crystal  system  functional  remark  result
complex of one oxygen vacancy and 2 hydrogen atoms near the a-Al₂O₃/a-In₃GaZn₂O₈ interface  distance from interface 2 into the amorphous Al₂O₃: 0.4 Å  r2SCAN meta-GGA  one site in one model; a nearby site is lower; a lower state of another sort isn't counted; includes a wider rearrangement of the stack; a lower structure may be missing; not checked against measurements  binding energy (positive if bound) relative to 2 free H atoms (charge +2 before and after) 5.01 eV; binding energy (positive if bound) relative to 2 free H atoms (Fermi level at the CBM of amorphous In3GaZn2O8) 5.01 eV
one P atom replacing one Si atom 4.4 Å under the Si-terminated (112) face of MoSi₂ in its tetragonal form  -  rev-vdW-DF2  this method missed its lab check on pure metals  substitution energy (P taken from gaseous PH3 minus 3/2 H2, Si returned to solid Si) -0.31 eV
gas-phase reaction Ir(cod)Cp → IrCp + cod  cod: 1,5-cyclooctadiene  a collision-limit estimate on CCSD(T)//PBE0-D3(BJ) with Lindemann falloff  not checked against measurements; the products need a change of spin  log10 of an upper bound on the rate constant in s⁻¹ (300 °C, in 100 Pa of N2) -25.4
dissociative electron ionisation of isolated RhF(CO)₂ (products: RhF(CO), CO⁺, 2 e⁻)  -  ωB97M-V//ωB97X-D3(BJ)  not checked against measurements; a ground state's spin is unsure  thermochemical threshold energy at 0 K 15.86 eV
amorphous Al₂O₃/monolayer MoS₂ stack  Al atom (bonded to 6 O at 1.83 to 1.97 Å; 5.9 Å into the amorphous Al2O3 from the interface) in a stack  HSE06 ΔSCF on HSE06+D3(BJ) geometries  atoms' shifts narrowly missed their lab check; one small model of the interface; the frozen core made Al's shifts 12% off in test molecules  core-level Al 2p binding-energy shift (relative to the mean line inside the amorphous Al2O3) -0.38 eV
the gas-phase dissociative electron attachment e⁻ + Ta(NtBu)(NEtMe)2 → Ta(NtBu)(NEtMe)⁻ + NEtMe  -  ωB97M-V//ωB97X-D3(BJ)  not checked against measurements  thermochemical threshold energy at 0 K 3.23 eV
the gas-phase dissociation Si(OH)(OEt)2⁺ → Si(OH)(OEt)⁺ + OEt  -  ωB97M-V//ωB97X-D3(BJ)  not checked against measurements; a structure keeps a stray imaginary mode  dissociation energy at 0 K 5.35 eV
gas-phase electron-impact dissociative ionization AlClBr₂ + e⁻ → Br⁺ + AlClBr + 2e⁻  -  ωB97M-V//ωB97X-D3(BJ)  not checked against measurements  thermochemical threshold energy at 0 K 15.91 eV
SiH2Cl2 adsorbed on bare α-MoO3(010)  coverage 0.77 per nm², intact  r2SCAN+rVV10  at best metastable, as a reacted form is lower in r2SCAN+rVV10  deformation energy of the surface 0.01 eV; deformation energy of the adsorbate 0.00 eV; interaction energy of the deformed adsorbate and surface -0.32 eV; nonlocal dispersion term of the adsorption energy -0.23 eV; zero-point energy change on adsorption 0.02 eV; highest harmonic wavenumber of the adsorbate 2286 cm-1
SiO₂ on strained Si₀.₅Ge₀.₅(001) lattice-matched in plane to Si  model's only Si atom bonded to three O and one Ge in the Si0.5Ge0.5 in a stack  PBEsol on HSE06 geometries  atoms' shifts narrowly missed their lab check; one small model of the interface; the alloy is an ordered stand-in; the frozen core made Si's shifts 12% too large in test molecules  initial-state Si 2p binding-energy shift (relative to the mean line inside the Si0.5Ge0.5) 1.65 eV
scission of chemisorbed CH₂N into adsorbed CH₂ and adsorbed N on CsCl-type RuSi(110) with Ru/Si termination  -  harmonic transition-state theory on rev-vdW-DF2  this method missed its lab check on barriers  log10 of the forward rate constant in s⁻¹ (200 °C) -8.7; log10 of the forward rate constant in s⁻¹ (300 °C) -4.9; log10 of the forward rate constant in s⁻¹ (400 °C) -2.2; log10 of the backward rate constant in s⁻¹ (300 °C, per site at unit coverages) 2.6
amorphous oxide of In and Ga in the atomic ratio 1:5  O atom (bonded to 1 In and 2 Ga at 1.84 to 2.10 Å) (the higher in coupling of 2 such), melt-quench model no. 2, without defects  LAK on r2SCAN geometries  such values missed their lab check; a learned potential made the glass  quadrupole coupling C_Q of ¹⁷O 5.01 MHz